When the reaction Cl* + H* → HCl(g) (recombinative desorption; both atoms leave one Si atom) with both atoms from the first of two neighbouring top atoms that aren't dimerised (SiH-Cl and SiH-H) on otherwise H-terminated Si(001)-(2×1) (2.36 nm² cell) is calculated with r2SCAN+rVV10 (remark: this method missed its lab check on barriers), the activation barrier is 2.68 eV and the reverse barrier (from the adsorbed products) is 0.50 eV.
When the etch step (*O)3Si(CH3) + HCl(g) → (*O)3SiCl + CH4(g) (HCl replacing CH3) on amorphous SiO2 with 4.1 Si-CH3 per nm² (at the Si that starts bonded to O at 1.61, O at 1.64, O at 1.66 and C at 1.84 Å, whose 1.84 Å bond breaks, 1.45 nm² cell) is calculated with RPBE//r2SCAN+rVV10 (remark: r2SCAN+rVV10 missed its lab check on barriers; may include the release of crowding strain; one patch of a glass that a learned potential made; one site of one small amorphous model), the activation barrier (from the adsorbed state) is 2.19 eV, the transition-state energy (relative to the separated reactants) is 2.16 eV and the reverse barrier (from the adsorbed products) is 3.02 eV.